DFT results

Q: What does r2SCAN meta-GGA give for Y3Ag3Ga8 (space group Immm)?
A: The optical absorption per unit volume of a small spherical particle in water between 400 and 700 nm is 10 μm²/μm³ and the optical absorption per unit volume of a small spherical particle in water between 700 and 1350 nm is 3.6 μm²/μm³.

Task: estimate the r²SCAN+rVV10 result for La2Y2CSb2 (space group I4/mmm).
Answer: spectral position of the reflectivity minimum 700 nm and reflectivity at the dip wavelength 29 %